Computed values

compound  symmetry  case  theory  result  experiment
Sc2TeSe2  Immm  Se 3d5/2 core level  DFT-HSE06  binding energy from the valence band top 52.74 eV  -
Zn2(O2)F4  C2/m  -  r2SCAN+rVV10  mean on site force constant (Zn) 183 N/m; mean on site force constant (O) 409 N/m; mean on site force constant (F) 113 N/m  -
scheelite LuVO4  -  electrons  r2SCAN+SOC  highest power factor over relaxation time (300 K) 6.8 ×10¹⁰ W/(m K² s); highest power factor over relaxation time (600 K) 18 ×10¹⁰ W/(m K² s); highest power factor over relaxation time (900 K) 24 ×10¹⁰ W/(m K² s)  -
strontiofluorite (SrF2)  -  -  DFT-r2SCAN  highest polar longitudinal frequency 388 cm-1  zone-centre LO phonon 383 cm⁻¹ (300 K)